{"compound": "Ca5ZnO6", "space_group": "C2/m", "system": "O monovacancy, Wyckoff 8j, x = 0.24, y = 0.34, z = 0.75", "method": "r2SCAN with HSE06 band edges", "remark": "further charges may be stable", "trap level E_t − E_v (2+/+) [eV]": 2.84, "trap depth E_c − E_t (2+/+) [eV]": 2.30, "trap level E_t − E_v (+/0) [eV]": 3.33, "trap depth E_c − E_t (+/0) [eV]": 1.82}
{"compound": "Mg5TeSe4", "space_group": "I-4m2", "system": "(100)-oriented surface, terminated by Mg5TeSe4 over Mg5TeSe4, from the bulk band edges", "method": "r2SCAN+rVV10", "ionization potential (IP) [eV]": 5.89}